Calculated properties

r2SCAN+rVV10 predicts that Th₂NbN₃ (Immm, no. 71) has a volume of 15.5 Å³ per atom.

DFT (r2SCAN) gives Nd₂ReOs₃B₄ (C2, no. 5) a volume of 15.2 Å³ per atom.

r2SCAN+rVV10 gives CeCl₂F₆ (I4̄2m, no. 121) a volume of 15.3 Å³ per atom.

r2SCAN+D4 gives Mo₃Te₃I (R3̄, no. 148) a volume of 26.5 Å³ per atom.

r2SCAN+rVV10 gives Ba₂AgO₂I₂ (I4/mmm, no. 139) a volume of 26.1 Å³ per atom.

r2SCAN+rVV10 predicts that LiCuS (Cmcm, no. 63) has a volume of 15.2 Å³ per atom.

r2SCAN+rVV10 predicts that In₄Ga₃Se₃ (P3̄, no. 147) has a volume of 25.4 Å³ per atom.

DFT (r2SCAN) predicts that OsBe2Si2 (R-3m) has a volume of 11.4 Å³ per atom.